Calculated properties

DFT (r2SCAN) predicts that VGa [P21/m] has a bare plasma frequency ω_pl of 1.17 eV, an rms Fermi velocity ⟨v_F²⟩^(1/2) of 2.30 ×10⁵ m/s, a ρ_0λ product of 92.1 ×10⁻¹⁶ Ω m², a lowest Drude plasma frequency of 0.97 eV, a maximum plasma frequency of 1.40 eV and a best-axis ρλ of 66.8 ×10⁻¹⁶ Ω m².

r2SCAN+rVV10 gives K8AlSb4 [Fd-3m] a mean atomic volume of 39.9 Å^3/atom.

r2SCAN+rVV10 predicts that Li2In2Te3S [C2] has a Te 5p-band center vs. VBM (occupied states) of -1.65 eV, a S 3p electron count per atom (filled states) of 4.9 and a S 3p-band center vs. VBM (occupied states) of -2.51 eV.

DFT (r2SCAN) predicts that Sr4CaGe3 [I4/mcm] has an average partial charge on strontium by Bader partitioning of 1.27 e, an average partial charge on calcium by Bader partitioning of 1.30 e and an average partial charge on germanium by Bader partitioning of -2.13 e.